Computed values

## H₄MgCdO₄ in C2/m, no. 12, ultrathin sheet, 2 monolayers
HSE06@PBE results
computed minimum direct band gap: 4.175 eV